Calculated properties

P6_3mc InN with a substitutional S_N concentration of 8.9×10²⁰ cm⁻³ (2.78% of N sites), periodic array of neutral dopants, at the undoped r2SCAN lattice, no spin-orbit coupling / HSE06 on r²SCAN geometries (remark: not checked against measurements) / E<sub>F</sub> relative to the CB edge 1.572 eV
ZnTe (space group F-43m) doped with Br to 1.1×10²¹ cm⁻³ (6.25% substitution of Te), periodic array of neutral dopants, at the undoped r2SCAN+rVV10 lattice, no spin-orbit coupling / HSE06 on r²SCAN geometries (remark: not checked against measurements; the band is ill-defined at some k-points; the Fermi level is uncertain; the sampled k-points may miss some valleys) / E<sub>F</sub> relative to the CB edge 0.766 eV
BP (space group F-43m) doped with Se to 1.3×10²¹ cm⁻³ (3.12% substitution of P), periodic array of neutral dopants, at the undoped r2SCAN lattice, no spin-orbit coupling / r2SCAN (remark: not checked against measurements) / E<sub>F</sub> − E<sub>C</sub> (undoped host with the same number of electrons in jellium) 0.305 eV
P6_3mc InN with a substitutional Si_In concentration of 8.9×10²⁰ cm⁻³ (2.78% of In sites), periodic array of neutral dopants, at the undoped r2SCAN lattice, no spin-orbit coupling / TASK on r²SCAN geometries (remark: not checked against measurements) / E<sub>F</sub> relative to the CB edge 1.510 eV
InGaZnO4 (R3m) with Sc on 11.1% of the Zn sites (1.4×10²¹ cm⁻³), crystal with Ga and Zn in separate layers, periodic array of neutral dopants, at the undoped r2SCAN lattice, no spin-orbit coupling / r2SCAN (remark: not checked against measurements) / E<sub>F</sub> relative to the CB edge 1.306 eV
cubic BN (F-43m) containing 1.3×10²¹ cm⁻³ substitutional Sn on B sites (1.56% site fraction), periodic array of neutral dopants, at the undoped r2SCAN lattice, no spin-orbit coupling / HSE06 on r²SCAN geometries (remark: not checked against measurements) / E<sub>F</sub> relative to the CB edge 0.481 eV
P63mc ZnO containing 2.6×10²¹ cm⁻³ of As_Zn substitutional defects (6.25% of Zn sites), periodic array of neutral dopants, at the undoped r2SCAN lattice, site symmetry m, no spin-orbit coupling / TASK on r²SCAN geometries (remark: not checked against measurements) / ε<sub>F</sub> − ε<sub>c</sub> for rigid undoped-host bands at matched electron concentration 1.711 eV / electronic density of states at E<sub>F</sub> from the undoped band structure, rigidly filled with the same number of conduction electrons 3.2e+21 per eV per cm³
F-43m InSb containing 4.5×10²⁰ cm⁻³ of S_Sb defects (3.12% of Sb sites), periodic array of neutral dopants, at the undoped r2SCAN+rVV10 lattice, no spin-orbit coupling / LAK on r²SCAN geometries (remark: not checked against measurements; the Fermi level is uncertain; the sampled k-points may miss some valleys) / E<sub>F</sub> relative to the CB edge 1.001 eV
MgZnO2 (Pmc21) with Ce on 3.12% of the Zn sites (6.6×10²⁰ cm⁻³), ordered alloy, periodic array of neutral dopants, at the undoped r2SCAN lattice, no spin-orbit coupling / TASK on r²SCAN geometries (remark: not checked against measurements) / ε<sub>F</sub> − ε<sub>c</sub> for rigid undoped-host bands at matched electron concentration 0.687 eV / electronic density of states at E<sub>F</sub> from the undoped band structure, rigidly filled with the same number of conduction electrons 1.6e+21 per eV per cm³
MgZnO<sub>2</sub>:Nb (space group Pmc2₁) with Nb substituting 6.25% of Zn, [Nb_Zn] = 1.3×10²¹ cm⁻³, ordered alloy, periodic array of neutral dopants, at the undoped r2SCAN lattice, no spin-orbit coupling / LAK on r²SCAN geometries (remark: not checked against measurements) / E<sub>F</sub> relative to the CB edge 1.033 eV
ZnO (P63mc) with P on 1.39% of the Zn sites (5.9×10²⁰ cm⁻³), periodic array of neutral dopants, at the undoped r2SCAN lattice, site symmetry 3m, no spin-orbit coupling / r2SCAN (remark: not checked against measurements) / E<sub>F</sub> − E<sub>C</sub> (undoped host with the same number of electrons in jellium) 1.481 eV
MgZnO<sub>2</sub>:Ce (space group Pmc2₁) with Ce substituting 12.5% of Mg, [Ce_Mg] = 2.6×10²¹ cm⁻³, ordered alloy, periodic array of neutral dopants, at the undoped r2SCAN lattice, no spin-orbit coupling / TASK on r²SCAN geometries (remark: not checked against measurements; the Fermi level is uncertain) / E<sub>F</sub> relative to the CB edge 1.295 eV
In2O3 (Ia-3) with Br on 1.04% of the O sites (4.8×10²⁰ cm⁻³), periodic array of neutral dopants, at the undoped r2SCAN lattice, no spin-orbit coupling / TASK on r²SCAN geometries (remark: not checked against measurements) / E<sub>F</sub> relative to the CB edge 0.759 eV
GaP (space group F-43m) doped with Te to 1.5×10²¹ cm⁻³ (6.25% substitution of P), periodic array of neutral dopants, at the undoped r2SCAN lattice, no spin-orbit coupling / HSE06 on r²SCAN geometries (remark: not checked against measurements; the sampled k-points may miss some valleys) / E<sub>F</sub> − E<sub>C</sub> (undoped host with the same number of electrons in jellium) 0.354 eV
BP (space group F-43m) doped with S to 2.7×10²¹ cm⁻³ (6.25% substitution of P), periodic array of neutral dopants, at the undoped r2SCAN lattice, no spin-orbit coupling / HSE06 on r²SCAN geometries (remark: not checked against measurements) / E<sub>F</sub> relative to the CB edge 0.463 eV
R3m-structured InGaZnO<sub>4</sub> with 4.9×10²⁰ Hf atoms per cubic centimeter in place of 4% of its Zn atoms, crystal with Ga and Zn in separate layers, periodic array of neutral dopants, at the undoped r2SCAN lattice, no spin-orbit coupling / TASK on r²SCAN geometries (remark: not checked against measurements) / E<sub>F</sub> relative to the CB edge 1.043 eV